DFT results

vdW-DF-C09 predicts that orthorhombic Mo2Fe [Fmmm, No. 69] (+3% uniaxial strain along [001]) has a density of states within about 0.2 eV of the Fermi energy of 0.685 states/eV per atom, a Fermi velocity averaged over the Fermi surface of 5.284 10⁵ m/s, a DOS spin polarization near E_F of 8.41 % and a largest on-site spin moment of 2.290 μB.

DFT (PBE) predicts that HfZr4C2N3 [R-3m] (+3.6% uniaxial strain along [0001], other dimensions held) has a mean NN distance of 2.317 Å, a shortest C–X distance (X in the first shell) of 2.327 Å and a longest C bond length in the first coordination shell of 2.328 Å.

MACE-MPA-0 (machine-learned potential) predicts that monoclinic SnSi2O6 [C2, No. 5] (+2.4% biaxial strain in the (010) plane) has a strain energy E_s of 4.805 meV per atom and a direction-averaged in-plane stress σ_ip (positive for tension) of 2.094 GPa.

DFT (PBEsol) predicts that rhombohedral PbMnAs2 [R3m, No. 160] (at 4 GPa) has a density of states within about 0.2 eV of the Fermi energy of 0.564 states/eV per atom, a Fermi velocity averaged over the Fermi surface of 4.214 10⁵ m/s, a DOS spin polarization near E_F of -7.12 % and a largest on-site spin moment of 3.194 μB.

r2SCAN+rVV10 gives rhombohedral GeSc2Se2Te2 [R3m, No. 160] a density of states within about 0.2 eV of the Fermi energy of 0.607 states/eV per atom.

rev-vdW-DF2 gives CdCoCl4 [C2/m] (+2.4% biaxial strain in the (100) plane, other dimensions held) a mean NN distance of 2.497 Å, a shortest Co–X distance (X in the first shell) of 2.456 Å and a longest Co bond length in the first coordination shell of 2.481 Å.

DFT (PBE) gives fcc Pd a density of states within about 0.2 eV of the Fermi energy of 2.114 states/eV per atom and a Fermi velocity averaged over the Fermi surface of 2.982 10⁵ m/s.

PET-MAD-S 1.6 (machine-learned potential) predicts that tetragonal CsKAgInCl6 [P4/nmm, No. 129] has a volume per atom of 28 Å³/atom.

DFT (PBE) predicts that Al2NP [Pmc21] has a ΔE_f of -0.8 eV per atom.

AM05 gives rhombohedral BeZnS2 [R3m, No. 160] a m_e* of 0.38 m_e.

DFT (PBE) predicts that cubic RuFeNiAl [F-43m, No. 216] (+0.8% uniaxial strain along [111]) has a volume per atom of 13 Å³/atom.

r2SCAN+D3(BJ) predicts that rhombohedral ordered InP0.2As0.8 [R3m, No. 160] (remark: doubtful: the gap is so narrow that the bands may be inverted) has a harmonic mean of the directional hole effective masses of 0.049 m_e.

r2SCAN meta-GGA gives a sheet of AlI3 (+3% biaxial strain in its plane) a valence band maximum below the vacuum level of 6.7 eV.

DFT (PBEsol) gives orthorhombic Pt3Zn3Sb2 [Pmm2, No. 25] (at 4 GPa) a volume per atom of 16 Å³/atom.

HSE06 hybrid DFT predicts that trigonal S [P3_221, No. 154] has a calculated band gap of 3.6 eV. As measured, S (orthorhombic, Fddd) has a band gap of 2.6 eV.

DFT-LDA gives trigonal InBN2 [P3m1, No. 156] a calculated E_g^dir of 0.934 eV.

DFT (PBE) predicts that orthorhombic Nb2W3 [Fmmm, No. 69] has a density of states within about 0.2 eV of the Fermi energy of 0.501 states/eV per atom.

DFT (PBEsol) gives Na5InSe2S2 [P21] a shortest Na–X distance (X in the first shell) of 2.712 Å and a longest Na bond length in the first coordination shell of 3.714 Å.

DFT (PBEsol) predicts that sulvanite (Cu3VS4) has a m_e* of 1.66 m_e.

DFT (PBE) predicts that W2MnB2 [Pbam] has an a of 5.783 Å, a lattice parameter b of 5.806 Å and a lattice constant c of 3.182 Å.

PET-OMat-S (machine-learned potential) predicts that monoclinic Co9Ag2Cu [Pm, No. 6] (+1.5% shear strain between [100] and [010]) has a strain energy E_s of 0.546 meV per atom and a shear component of the stress tensor of 0.951 GPa.

DFT (PBEsol) predicts that trigonal LuAgZnP2 [P3m1, No. 156] (+1% uniaxial strain along [0001]) has an average lateral strain of -0.258 %.

DFT (PBE) predicts that CoCuAl2 [P4/mmm] has a density of states within about 0.2 eV of the Fermi energy of 0.361 states/eV per atom, a DOS spin polarization near E_F of 1.92 %, an arithmetic mean of the Voigt and Reuss shear moduli of 69.18 GPa, a Hill-averaged Young's modulus of 178.4 GPa, an elastic stiffness constant C11 of 202.6 GPa and an elastic stiffness constant C12 of 103.2 GPa.

DFT (PBE) gives orthorhombic MnV2C2 [Pbam, No. 55] a largest on-site spin moment of 1.250 μB.

DFT (PBEsol) predicts that orthorhombic ordered Hf0.25Zr0.5Ti0.25O2 [C222, No. 21] (+1.5% shear strain between [010] and [100]) has a static k value of 22.

PET-OMAD-S (machine-learned potential) predicts that tetragonal ordered Ti3In0.5Al0.5C [P4/mmm, No. 123] (+4.5% shear strain between [001] and [100]) has a strain energy E_s of 6.570 meV per atom and a shear component of the stress tensor of 3.307 GPa.

DFT (PBE) predicts that orthorhombic TiSiO4 [Cmmm, No. 65] (-1% uniaxial strain along [001]) has an a of 6.323 Å, a lattice parameter b of 6.372 Å, a lattice constant c of 2.777 Å, a density ρ of 4.153 g/cm3, a mean NN distance of 1.837 Å and a shortest Si–X distance (X in the first shell) of 1.810 Å.

DFT (PBEsol) predicts that rock-salt TiN [Fm-3m] (+3% biaxial strain in the (110) plane) has a minimum optical phonon frequency ω_min at the Γ point (imaginary modes negative) of 442.4 cm-1.

PET-OMAD-S (machine-learned potential) predicts that A15 Cr3Ir (+1.6% uniaxial strain along [110], other dimensions held) has a strain energy E_s of 3.598 meV per atom and a σ (uniaxial, tension positive) of 5.869 GPa.

PW91 gives W3Mo4 [R3m] a density of states within about 0.2 eV of the Fermi energy of 0.550 states/eV per atom.

Stillinger-Weber (force field) gives ZnCd3S4 [Cm] (+3% uniaxial strain along [001], other dimensions held) a strain energy E_s of 7.700 meV per atom and a σ (uniaxial, tension positive) of 3.489 GPa.

DFT (PBEsol) predicts that NaBS2 [P21/c] (+2.25% biaxial strain in the (001) plane, other dimensions held) has a harmonic mean of the directional hole effective masses of 0.764 m_e, a strain energy E_s of 3.428 meV per atom and a direction-averaged in-plane stress σ_ip (positive for tension) of 1.190 GPa.